formula & space group & functional & remark & formation enthalpy [eV/atom] \\
\hline
CrNi5Cu2 & I4/mmm & BEEF-vdW & doubtful & 0.01 \\